Simulation summary

triclinic Rh5NbScZr5 [P1, #1], small pair separation; SG4; density of states within about 0.4 eV of the Fermi energy 0.742 states/eV per atom
HfP2O6F2 [P-3m1]; HSE06+D3 (remark: doubtful: two programs disagree under rev-vdW-DF2); cell length c 6.043 angstrom
orthorhombic Bi2Te3 (bismuth telluride) [Pnma, #62], nanosheet, 1-layer; rVV10; heat of formation -0.05 eV/atom
monoclinic Cu2Sb2SeSTe2 [P2/m, #10]; rev-vdW-DF2; mass per unit volume 6.060 g/cm³; mean nearest-neighbour distance 2.655 angstrom; cell length a 7.179 angstrom; cell length b 4.154 angstrom; cell length c 13.73 angstrom; angle β between the conventional lattice vectors a and c 99.65 °
orthorhombic TaCa5N4F2 [Amm2, #38], neutral V_N (5-fold site), 36-site supercell, all Δμ = 0 relative to the elemental phases; PBEsol (remark: doubtful: a missing or small moment may come from starting with too little spin, or none); defect formation energy 3.33 eV
(100)-oriented tetragonal Ga5Mn2 surface [P4/mbm, #127], 8.7 Å slab; LDA (remark: doubtful: it includes the strain energy of another functional's geometry); surface formation energy 1.56 J/m2
thortveitite-type yttrium disilicate, Ta_Y, 1/6 substitution; r2SCAN; total spin magnetic moment of the cell 2 μB; maximum site-projected spin moment 1.025 μB
GeP (germanium phosphide), neutral Ge_P in a sheet, supercell of 48 atoms, under phosphorus-rich conditions; r2SCAN (remark: doubtful: a missing or small moment may come from starting with too little spin, or none); defect formation energy 1.44 eV
trigonal TiTa2C3 [P-3m1, #164], neutral V_Ta (site 2 of 2), 48 atoms/cell; r2SCAN; average nearest-neighbor outward relaxation at the defect site 0.056 angstrom; maximum host-atom displacement 0.084 angstrom
SrRhPdP2 [I-4m2], (100) surface, 6.2 Å film; r2SCAN; work function 3.67 eV
monoclinic PtNbS3Te [Pm, #6]; rVV10; bulk modulus 49 GPa
(101)-oriented tetragonal RhRuZr4 surface [P4/mmm, #123], 9.4 Å slab; PBEsol; surface formation energy 2.12 J/m2
monoclinic La5Mg6Sr [C2/m, #12], neutral V_Mg (next to 6 La, 6 Mg and 2 Sr), 24 atoms/cell; HSE06; density of states within about 0.4 eV of the Fermi energy 0.900 states/eV per atom
hexagonal NiCl2 (nickel chloride) [P6_3mc, #186], nanosheet, 2L; rVV10; electron affinity χ 5.68 eV
1T-tantalum diselenide; r²SCAN+D3(BJ); density of states within about 0.4 eV of the Fermi energy 0.473 states/eV per atom
hilgardite-1A (Ca2H2B5O10Cl); HSE06; computed widest DOS gap near the Fermi level E_F 6.930 eV; computed energy separation between the highest filled and lowest empty states 6.930 eV